Calculated properties

compound & system & method & remark & result \\
\hline
bare MgO(100) & ordered monolayer of the phosphonic acid C4H11O3P (R-PO(OH)2 → RPO3H* + H*, R = butyl, H* on a surface anion) & optB88-vdW on rev-vdW-DF2 geometries & not checked against measurements; a small difference, which magnifies errors; at one density or more, protons moved, so the layer isn't quite the equation's product; at one density or more, the molecules pull a cation off the surface, and may etch it & differential reaction energy per molecule from 3.79 to 4.55 molecules/nm² (negative = favorable) -5.2 eV \\
unfunctionalized RuAl(110) & ordered monolayer of the alcohol C8H18O (R-OH → RO* + ½ H2, R = octyl) & optB88-vdW on rev-vdW-DF2 geometries & not checked against measurements; r2SCAN+rVV10's magnetism here may be an artefact; a small difference, which magnifies errors & differential reaction energy per molecule from 3.19 to 3.99 molecules/nm² (negative = favorable) -2.2 eV; differential reaction energy per molecule from 3.99 to 5.32 molecules/nm² (negative = favorable) -1.9 eV \\
clean rutile TiO$_{2}$ (110) surface & ordered monolayer of the carboxylic acid C12H25NO2 (R-COOH → RCOO* + H*, R = 11-aminoundecyl, H* on a surface anion) & r2SCAN+rVV10 on rev-vdW-DF2 geometries & not checked against measurements; sensitive to the slab's thickness; a small difference, which magnifies errors; at one density or more, protons moved, so the layer isn't quite the equation's product & differential reaction energy per molecule from 2.61 to 3.49 molecules/nm² (negative = favorable) -2.6 eV \\
bare (110)-oriented tantalum surface & ordered monolayer of the sulfonic acid C4H10O3S (R-SO3H → RSO3* + ½ H2, R = butyl) & optB88-vdW on rev-vdW-DF2 geometries & not checked against measurements; a small difference, which magnifies errors & differential reaction energy per molecule from 3.72 to 4.35 molecules/nm² (negative = favorable) -2.9 eV; differential reaction energy per molecule from 4.35 to 5.21 molecules/nm² (negative = favorable) -2.7 eV \\